First-principles data

Crystal, Space group, System, Theory, Remark, Result, measured
monoclinic BaCO3, No. 12, -, PBE+D3, doubtful: it includes the strain energy of another functional's geometry, energy relative to the P63/mmc structure -61.75 meV/atom, -
AuBr, P42/ncm, -, PBE+D3(BJ), without LO-TO splitting, top optical phonon 240 cm⁻¹, -
cubic Cu2Se, No. 224, -, PBEsol+D3, doubtful, hole mass (harmonic mean over directions) 0.638 m_e, Cu2Se (phase not stated): hole mass 0.5 m_e (300 K)
monoclinic Rb4K2Co2O5, No. 12, -, r²SCAN, -, net moment 0.00 μB per atom, -
monoclinic In4GaAlN6, No. 8, -, r²SCAN, -, volume 13.8 Å³ per atom, -
diamond (C), -, "(111) biaxial strain, ε = +0.75%", GGA-PBE, without LO-TO splitting, top optical phonon 1288 cm⁻¹, "unstrained C (diamond, Fd-3m): highest zone-centre phonon 1332 cm⁻¹ (single crystal, Raman)"
Ge4Si3, R3m, -1.2% biaxial strain in the (0001) plane, Tersoff (force field), -, "energy relative to the unstrained cell 3.816 meV/atom; mean in-plane stress, positive in tension -2.440 GPa", -
monoclinic MnPtNi2, No. 10, -, SevenNet-0 (machine-learned potential), without LO-TO splitting, top optical phonon 258 cm⁻¹, -